First-principles data

## cubic Ca3GaN [Pm-3m, No. 221], neutral V_N, 35 atoms per supercell
r2SCAN results
mean radial shift ⟨Δr⟩ of the defect's first neighbours (negative if inward): 0.180 angstrom
maximum atomic displacement in the host lattice: 0.180 angstrom

## monoclinic Co2Sc5(001) [C2/c, No. 15], 12.6 Å slab
r2SCAN results
computed Eg: 0.00 eV

## orthorhombic Ge3Pt2W [Pmc2_1, No. 26]
HSE06 results
computed Eg: 0.00 eV

## trigonal ordered AlP0.75As0.25(11-20) [P3m1, No. 156], 5.8 Å slab
HSE06 results
mean nearest-neighbor separation: 2.339 angstrom
distance between the top and bottom atomic planes of the slab: 4.447 angstrom
shortest interatomic distance: 2.298 angstrom

## monoclinic C4TaV5 [C2/m, No. 12]
r2SCAN results
formation energy from the elements: -0.58 eV/atom

## IrRh3Cu3 [P63/m]
r²SCAN+SOC results
near-Fermi-level density of states (DOS, window half-width ≈ 0.4 eV): 0.976 states/eV per atom

## W2Sn2TeS7 [P1]
HSEsol results
near-Fermi-level density of states (DOS, window half-width ≈ 0.4 eV): 0.255 states/eV per atom

## tetragonal AuZr8(001) [I4/mmm, No. 139], 8.4 Å slab
EV93 results
near-Fermi-level density of states (DOS, window half-width ≈ 0.2 eV): 1.028 states/eV per atom

## V6IrGe [Pm-3], neutral Ir vacancy, 32-atom cell
r²SCAN+SOC results
near-Fermi-level density of states (DOS, window half-width ≈ 0.4 eV): 1.040 states/eV per atom

## tetragonal Ba2BrCuIO2 [I4mm, No. 107]
mTASK results
near-Fermi-level density of states (DOS, window half-width ≈ 0.4 eV): 0.142 states/eV per atom

## cubic GaIn8Pt3 [Pm-3m, No. 221], neutral In_Pt, pure-element reservoirs, 24-atom supercell
PET-MAD-S 1.6 (machine-learned potential) results
E_form: 1.87 eV

## BaGa [P63/mmc]
r2SCAN results
computed Eg: 0.00 eV

## monoclinic Ge3Si2Sn [P2_1, No. 4], neutral Sn_Si (site 2 of 2), pure-element reservoirs, 24-atom supercell
LDA results
E_form: 0.21 eV

## Ta3Mn3Co3AlGa2 [Imm2]
r2SCAN results
bulk modulus B0: 231 GPa

## CaTi2O4-type Al2MgO4, Mo_Mg, 1 out of 6
r²SCAN+rVV10 results
computed largest energy gap near the Fermi level: 2.670 eV
computed ε(lowest unoccupied) − ε(highest occupied): 1.673 eV

## δ-NOTa(100), 7.8 Å slab
HSE06 results
computed Eg: 3.11 eV
experiment: bulk NOTa (phase not stated): band gap 2.4 eV (approximate)